Calculated properties

Task: estimate the r2SCAN meta-GGA result for Nb6PtCd (space group Pm-3, cubic).
Answer: volume 18 Å³ per atom

Task: estimate the r2SCAN meta-GGA result for HfZrAgH3 (space group P4/nmm, tetragonal).
Answer: volume 11 Å³ per atom

Task: estimate the r2SCAN meta-GGA result for Nb38WO40 (space group P4, tetragonal).
Answer: volume 12 Å³ per atom

Q: What does r2SCAN meta-GGA give for NbRh3Pd2 (space group R3m, rhombohedral)?
A: The volume is 15 Å³ per atom.

Q: What does r²SCAN+U give for CuIn11W12O48 (space group Cm, monoclinic)?
A: The volume is 12 Å³ per atom.

Task: estimate the r2SCAN meta-GGA result for FeSb3 (space group Im-3, cubic).
Answer: volume 24 Å³ per atom

Task: estimate the r²SCAN+rVV10 result for CsSr5N10 (space group Cmme, orthorhombic).
Answer: volume 19 Å³ per atom

Q: What does r2SCAN meta-GGA give for Rh3Pt4As10P4 (space group P21/c)?
A: The volume is 17 Å³ per atom.

Q: What does optB86b-vdW give for MgAl2Se4 (space group R-3m, rhombohedral)?
A: The volume is 24 Å³ per atom.

Q: What does r²SCAN+rVV10 give for Ag2Ga2Te3Se (space group C2)?
A: The volume is 29 Å³ per atom.

Task: estimate the DFT (PBEsol) result for MgPt4Sn7 (space group I-42m, tetragonal).
Answer: volume 22 Å³ per atom

Q: What does HSEsol give for LiGdHg7Cd7Te8Se8 (space group P1, triclinic)?
A: The volume is 31 Å³ per atom.